DFT results

compound & symmetry & case & theory & remark & result \\
\hline
CH$_{3}$OH on the hfac-covered Rh(111) surface (1.3 hfac nm⁻²) & - & 1.57 nm² cell, hfac: hexafluoroacetylacetonate & RPBE//rev-vdW-DF2 & the same calculation in rev-vdW-DF2 missed its lab check on clean surfaces; the clean surface's cell may differ in width & shift in adsorption energy vs. the clean surface (positive if weaker) -0.32 eV \\
Ta2AlC & P63/mmc & interstitial Zn & PBEsol on r2SCAN geometries & not checked against measurements & solution energy of Zn relative to bulk Zn 1.38 eV \\